Calculations on an As vacancy–O complex in the interface region of Al2O3 on the Ga-terminated (001) surface of GaAs (1.7 Å beneath interface 1 in GaAs, upper cation-terminated (001) GaAs–Al2O3 interface) with TASK (remark: one site in one model; a metastable level in HSE06; the same calculation in HSE06 missed its lab check) yield a +1/0 CTL relative to the GaAs VBM of 0.83 eV and a 0/-1 CTL relative to the GaAs VBM of 0.99 eV.